First-principles data

Compound & Space group & System & Functional & Remark & Result \\
\hline
amorphous Si3N4 with 4.3 NH2 and 4.3 NH per nm² & - & reaction W(CO)6 → W(CO)5* + CO, 1.16 nm² cell, gas at 10 Pa & transition-state theory on optB88-vdW//r2SCAN+rVV10 & not checked against measurements; its edge-sharing tetrahedra may be unusually reactive; one patch of a glass that a learned potential made; the slab has a lower form; with estimated vibrations & 250 °C desorption rate constant of the gaseous product, as log10(k/s⁻¹) 12.8 \\
diamond cubic silicon & Fd$\bar{3}$m, No. 227 & S–Sn complex (S$_{Si}$–Sn$_{Si}$), N↑ − N↓ equivalent to 1 μB at q = +1 and 0 μB at q = 0 & hybrid DFT (HSE06) & such energies were too low in their lab check & vertical luminescence energy for conduction-band electron capture, initial defect charge +1 0.16 eV; vertical photoionisation energy for electron release from charge state 0 0.20 eV; vertical emission energy for radiative capture of a hole by the defect in charge state 0 0.94 eV; optical ionization energy (vertical) for hole detrapping from charge +1 0.97 eV \\
clean TiN(100) & - & reaction Ru(EtCp)2 → C14H17Ru* + H* (by C-H scission, on the surface's metal atoms; Ru(EtCp)2 = bis(ethylcyclopentadienyl)ruthenium) at a full inhibitor layer of hexafluoroacetylacetone (enol) (bound by Hhfac → C5HO2F6* + ½ H2; 2.8 per nm²), at a gas pressure of 10 Pa, in a 1.78 nm² simulation cell & transition-state theory on rev-vdW-DF2//r2SCAN+rVV10 & not checked against measurements; from a constrained structure, not a true saddle; its electronic state is in doubt; with estimated vibrations & Arrhenius activation energy of the reaction from the adsorbed state at 250 °C 3.43 eV; log k (base 10, k in s⁻¹) for the surface reaction from the adsorbed state at 250 °C -19.5; lg of the reactive collision probability at the surface at 250 °C -33.9 \\
gas-phase reaction SiH3(OiPr) → SiH2 + iPrOH & - & - & PBE0-D3(BJ) & not checked against measurements; the saddle lies below the separated products & ΔH‡_298K for a single step 301.0 kJ mol⁻¹; entropy of activation at 298 K and 1 bar (one step) -4 J/(mol K) \\
gas-phase dissociative electron attachment e⁻ + PH(NMe2) → PH + NMe2⁻ & - & - & PBE0-D3(BJ)//ωB97X-D3(BJ) & not checked against measurements & thermodynamic threshold energy at 0 K 2.48 eV \\
the gas-phase dissociation tBuBr⁺ (in loosely held pieces) → CH3CBrCH3 + CH3⁺ & - & parent molecule: tert-butyl bromide & ωB97M-V//ωB97X-D3(BJ) & not checked against measurements & reaction energy for dissociation at 0 K 4.10 eV \\
AlN (wurtzite), Lu content 16.7% of cation sites & - & fully relaxed, single Al$_{40}$Lu$_{8}$N$_{48}$ SQS, single domain & hybrid DFT (HSE06) & the same calculation in r2SCAN+rVV10 missed its lab check & piezo coefficient d33 10.0 pm/V; piezo coefficient d31 -4.1 pm/V; piezo coefficient d15 -3.1 pm/V; clamped-film piezoelectric coefficient d33,f along c 6.55 pm/V \\
alpha-alumina & - & N–vacancy complex (N$_{O}$–Vac$_{O}$), charge +1, C1 symmetry, local vibrational mode: the only one & RPBE at r2SCAN's lattice & its lab check passed, but had no case like this & harmonic vibrational frequency 930 cm⁻¹ \\